{"formula": "V_O in amorphous In-Ga-Zn-O (In:Ga:Zn = 1:3:6 at. ratio)", "case": "mean over 4 sites with 1 Ga + 2 Zn around the O site, Fermi level at the conduction band minimum, against ½O2", "xc": "HSE06", "remark": "a learned potential made the glass; not checked against measurements", "formation energy (charge +2) [eV]": 3.43}
{"formula": "Si dangling bond back-bonded to three O atoms near the interface of SiO2 on Si0.75Ge0.25(110) strained to Si", "case": "4.3 Å into the amorphous SiO2 from interface 2, total charge 0, reaction: Si-H + HF → Si-F + H2", "xc": "HSE06", "remark": "one path at one site in one model; not checked against measurements", "energy of the initial state relative to the neutral passivated site alone and HF in the gas [eV]": -0.18, "energy of the transition state relative to the neutral passivated site alone and HF in the gas [eV]": 1.53, "reaction energy from separated reactants to separated products [eV]": -1.24}
{"formula": "one substitutional platinum atom on the molybdenum sublattice 1.2 Å below the hexagonal MoSi2(10-11) surface terminated by silicon", "xc": "r2SCAN+rVV10 on rescaled rev-vdW-DF2 geometries", "remark": "the same calculation in rev-vdW-DF2 missed its lab check on pure metals", "substitution energy (Pt taken from solid Pt, Mo returned to solid Mo) [eV]": 0.05, "segregation energy (from the like site 4.6 Å deep, negative if this site is favored) [eV]": -1.28}
{"formula": "amorphous Ga-Zn oxide (Ga:Zn = 1:5)", "case": "Zn atom (with a share of the trapped electrons; neighbours O at 2.03, 2.04 and 2.08 Å; nearest metal Ga at 2.48 Å; 2.61 Å from the defect) at interstitial H (charge -1; as a hydroxyl; nearest metals Zn at 2.4 Å, Zn at 2.5 Å, Zn at 2.5 Å, Zn at 2.6 Å and Ga at 2.8 Å)", "xc": "LAK on r2SCAN geometries", "remark": "such values missed their lab check; a learned potential made the glass; metals trap two of the electrons, and in HSE06 such forms are almost never as stable as charge +1; includes a lasting rearrangement of the glass", "quadrupole coupling C_Q of ⁶⁷Zn [MHz]": -17.2, "field-gradient asymmetry η": 0.62}
{"formula": "first intermediate of Si–O bond scission in SiF3-OSi(OH)3 (SiO2 cluster model) by aqueous HF2⁻", "case": "4 further explicit waters, etchant at 1 mol/L, associative path; at this point: adduct", "xc": "B3LYP-D4/C-PCM", "Si-O distance (bond to the leaving group) [Å]": 1.641}
{"formula": "cubic ordered Mg0.25Zn0.75Se", "sg": "No. 215", "case": "Zn-site C, an ordered alloy", "xc": "DD-RSH-CAM", "remark": "a further charge may be stable", "highest stable charge [e]": 2, "lowest stable charge [e]": -3}
{"formula": "bare silicon (111) surface, 2×2 adatom–rest-atom reconstruction", "case": "etch step CH2F2(g) → CH2F (on 1 Si) + F (on 1 Si) (CH2F2 breaking its C-F bond), 1.54 nm² cell", "xc": "r2SCAN+rVV10", "F-C distance at the transition state (a bond that the reaction breaks) [Å]": 1.75, "lower bound on the transition state's imaginary frequency [cm-1]": 441}
{"formula": "the product complex of the gas-phase ligand exchange MoO(CH3)Cl3 + Al(CH3)3 → MoO(CH3)2Cl2 + Al(CH3)2Cl", "case": "singlet", "xc": "ωB97X-D3(BJ)", "Mo-Cl distance (bond that the reaction breaks) [Å]": 2.78, "Mo-Cl Mayer bond order (bond that the reaction breaks)": 0.41, "Al-C distance (bond that the reaction breaks) [Å]": 3.80, "Al-C Mayer bond order (bond that the reaction breaks)": 0.00, "Mo-C distance (bond that the reaction forms) [Å]": 2.18, "Mo-C Mayer bond order (bond that the reaction forms)": 1.04}